crystal; space group; case; theory; result
InAl3As4; P-43m; Ni on Al's site, an ordered alloy; DD-RSH-CAM; "distance from the Ni atom to its nearest neighbour, As (charge 0) 2.47 Å; displacement of the Ni atom from the lattice site (charge 0) 0.01 Å; distance from the Ni atom to its nearest neighbour, As (charge -1) 2.48 Å; displacement of the Ni atom from the lattice site (charge -1) 0.11 Å"
ordered AlSb0.125As0.875; F-43m; Ni_Al, ordered alloy, 16e Wyckoff site, mixed As3Sb1 coordination shell, average bond length 2.49 Å; r2SCAN; "distance from the Ni atom to its nearest neighbour, As (charge -1) 2.36 Å; displacement of the Ni atom from the lattice site (charge -1) 0.14 Å"